First-principles data

When Fe2Ga2Ge3 (P-4m2) is calculated with DFT-r2SCAN, the total magnetic moment per atom is 0.6 Bohr magnetons per atom.
When SnGeSe3 (C2/m) is calculated with rev-vdW-DF2, the total magnetic moment per atom is 0.0 Bohr magnetons per atom.
When CaRuInGe2 (Pnma) is calculated with DFT-r2SCAN, the total magnetic moment per atom is 0.0 Bohr magnetons per atom.
We ran r2SCAN+rVV10 on Hf2S5 (C2/m) and found that its total magnetic moment per atom is 0.0 Bohr magnetons per atom.
When Ti6Pt2CN (R-3) is calculated with DFT-r2SCAN, the total magnetic moment per atom is 0.0 Bohr magnetons per atom.
We ran DFT-r2SCAN on Ni2Pd7Sb (C2/m) (remark: the magnetic order is undecided) and found that its total magnetic moment per atom is 0.3 Bohr magnetons per atom.
We ran DFT-r2SCAN on W2RhZn (Pmmn) and found that its total magnetic moment per atom is 0.0 Bohr magnetons per atom.
We ran r2SCAN+rVV10 on Cu2PSe4F (C2) and found that its total magnetic moment per atom is 0.0 Bohr magnetons per atom.